Computed values

compound; system; theory; remark; result
Zr–N bond breaking by OH⁻(aq) in the Zr(OH)₃-NH₂ cluster model of an oxidized Zr nitride surface; 3 extra explicit H2O, [etchant] = 1 M, hydrolysis pathway; B3LYP-D4/C-PCM; "this method missed its lab check; the metal has fewer neighbors than in many solids, so may react far more easily than its film; the metal may hold too few waters; ωB97M-V's barriers on metals are below measured ones"; Gibbs energy rise at 25 °C (between the two points that set ωB97M-V's barrier) 42.5 kJ/mol
wurtzite Al₀.₈₃Sc₀.₁₇N alloyed with Ga at 16.7% of the cation sites; 0 GPa, Al₃₂Sc₈Ga₈N₄₈ quasirandom supercell, single configuration; r²SCAN+rVV10; -; "effective coordination number of N 3.9; mean bond length of N 1.924 Å"
2H-MoS₂; F–N defect pair (F_S–N_S), 2H polytype, at the measured lattice, charge 0, atom: F with 3 Mo at 2.27 Å and 1 N at 2.41 Å, part of the defect; HSE06 ΔSCF on r²SCAN geometries; such values missed their lab check, which had only other elements; core-level F 1s binding-energy shift (relative to F on S's site at charge -1) 1.27 eV
reaction OsOCl₄⁺(g) → OsOCl₃(g) + Cl⁺(g); -; ωB97M-V//ωB97X-D3(BJ); "not checked against measurements; far from the other functionals"; dissociation energy at 0 K 4.73 eV
adsorbate-free W(110); "surface W atom (bonded to 10 W, and to Sn of the adsorbate; level with the adsorbate-free surface's top heavy atom) beside reacted Sn(NMe2)4 (split into C4H12N2Sn (on W) and 2 × C2H6N (on W)), coverage = 0.88/nm2"; PBEsol ΔSCF on r²SCAN+rVV10 geometries; "its lab check passed, but had no case like this; other products may be lower"; "core-level W 4f7/2 binding energy (from the Fermi level, calibrated to one measured line) 31.06 eV; core-level W 4f7/2 binding-energy shift (relative to the substrate's own line) -0.33 eV"
adsorbate-free Ru(0001); "Cl atom (in Cl4W; bonded to W) of the adsorbed product of the step WCl5 → WCl4* + Cl*, coverage = 0.99/nm2"; r²SCAN ΔSCF on r²SCAN+rVV10 geometries; "its lab check passed, but had no case like this; the product may have lower forms"; core-level Cl 2p3/2 binding energy (from the Fermi level, calibrated to one measured line) 198.13 eV
Σ67 (337) CSL boundary with symmetric tilt about [1-10] in FCC silver; -; RPBE; "not checked against measurements; a lower structure may exist; the work of separation may be too high; may not be converged; may depend on the cell's size"; work of separation 1.01 J/m²
the aqueous cleavage of the B-O bond of [B(OH)F2-OSiH3]⁻ (a cluster model of borosilicate glass) by water (helped by H3PO4); 3 further explicit waters, etchant at 1 mol/L, dissociative path; ωB97M-V/SMD//B3LYP-D4; this method missed its lab check; "gas-phase electronic part of the Gibbs energy barrier at 25 °C -97.7 kJ/mol; continuum solvation part of the Gibbs energy barrier at 25 °C 103.7 kJ/mol; zero-point part of the Gibbs energy barrier at 25 °C 8.6 kJ/mol; thermal enthalpy part of the Gibbs energy barrier at 25 °C -0.3 kJ/mol; entropic (-TΔS) part of the Gibbs energy barrier at 25 °C 55.0 kJ/mol"
Ge-Sn bond oxidation in GeSn (modeled as a GeF₃-SnH₃ cluster) by peracetic acid (PAA) in aqueous solution; extra explicit H2O: 3, etchant: 1 mol/L, reaction type: multistep oxidation; r²SCAN-D4/SMD//B3LYP-D4; "this method missed its lab check; no saddle was found, so a constrained structure stands in for it"; Gibbs energy of the first transition state relative to the separated reactants (Sn-O forms, 25 °C) 43.5 kJ/mol
one nitrogen atom incorporated on the cobalt sublattice of CoSi at 0.9 Å below the Co/Si-terminated (100) face; structural relaxation displaces nitrogen from the site; BEEF-vdW on rescaled rev-vdW-DF2 geometries; "the same calculation in rev-vdW-DF2 missed its lab check on pure metals; metastable, as the impurity lies over 1 eV lower away from the site"; segregation energy (from the like site 4.3 Å deep, negative if this site is favored) -1.07 eV
the Cu vacancy on Al-terminated C2/m CuAl(11-1); top atoms shifted to the lowest form found in the cut's own cell, cell with β = 125°; RPBE; "the same calculation in r2SCAN missed its lab check on pure metals' adatoms; a lower path may exist; another, rearranged cut of this plane is lower; this form of the face wouldn't be stable in equilibrium"; "migration barrier (along [1-10]) 1.25 eV; migration barrier (across [1-10]) 1.41 eV"
Mo(CH2CHCH2)Cp(CO)2 adsorbed on Mo(110) precovered with 11.4 H per nm²; slab cell with a surface area of 1.75 nm²; optB88-vdW//rev-vdW-DF2; "the same calculation in rev-vdW-DF2 missed its lab check on clean surfaces; an adsorbed state may be short-lived; it may split as it lands"; change in adsorption energy from the clean surface (positive if weaker) 1.81 eV